Calculated properties

We ran r2SCAN+rVV10 on a top Hf atom (originally bonded to 4 O and 3 Cl) carrying 1 NMe2 (the surface has 1 Cl fewer) on m-HfO₂(1̄11) chlorinated to 9.2 Cl per nm² (1.31 nm² cell) (remark: includes the strain of a crowded layer) and found that its Bader charge of the Hf atom is 2.47 e, its total Bader charge of the ligands is -0.42 e, its outward displacement of the Hf atom is 2.52 Å, its length of the Hf atom's shortest bond to the surface is 2.08 Å and its number of the Hf atom's remaining bonds to the surface is 4.